Calculated properties

- hafnium ditelluride (0001) (P-3m1) with a PtCoO₂(01-12) (R-3m) overlayer: r²SCAN+rVV10 separation work 0.56 J m⁻², shortest interatomic distance across the interface 2.76 Å, contact potential difference Φ(film) − Φ(substrate) 0.09 eV
- Ga₂AsP(100) (P-4m2) [zincblende (110)] with an indium(001) (I4/mmm) overlayer: r²SCAN+rVV10 (remark: this method failed a lab check: work of separation) separation work 0.91 J m⁻²